Computed values

[r2SCAN meta-GGA] zinc blende gallium monoarsenide, substitutional Cd impurity at the Ga site (CdGa): d_min(Cd–As), q = -1 = 2.56 Å, off-centre displacement of the Cd atom at charge -1 = 0.03 Å